DFT results

A sheet of Hf2SSe3 (space group Pm) (2 layers) was studied in rev-vdW-DF2, where its effective mass of electrons equals 0.34 m_e.

A molybdenum substitutional on vanadium in rock-salt VO (1-in-16 replacement) was studied in PBEsol, where its density of states within about 0.4 eV of the Fermi energy equals 1.185 states/eV per atom.